DFT results

We ran transition-state theory on ωB97M-V//r2SCAN+rVV10 on Hf(NO3)4 adsorbed on a full inhibitor layer of (dimethylamino)trimethylsilane (bound by SiMe3(NMe2) + H* → SiC3H9* + C2H7N; 2.8 per nm²), less one molecule per cell, on amorphous SiO2 surface with an OH density of 4.1 nm⁻² (cell footprint 1.45 nm²) (remark: not checked against measurements; one patch of a glass that a learned potential made; the slab has a lower form; with estimated vibrations) and found that its Arrhenius activation energy of molecular desorption (250 °C) is 1.04 eV, its log10 of the rate constant of molecular desorption in s⁻¹ (150 °C) is 7.7, its log10 of the rate constant of molecular desorption in s⁻¹ (250 °C) is 10.1 and its log10 of the rate constant of molecular desorption in s⁻¹ (350 °C) is 11.7.